First-principles data

amorphous Ga-Zn-O with Ga:Zn = 1:2, O atom (bonded to 1 Ga and 3 Zn; 2.26 Å from the defect) at an O vacancy (charge +2; the missing O was bonded to 1 Ga and 2 Zn; nearest metals Zn at 1.7 Å, Ga at 2.6 Å, Zn at 3.1 Å, Zn at 3.2 Å and Ga at 3.3 Å) / LAK on r2SCAN geometries (remark: such values missed their lab check; a learned potential made the glass; the sign means little, as η is near 1) / ¹⁷O quadrupolar coupling constant C_Q -1.21 MHz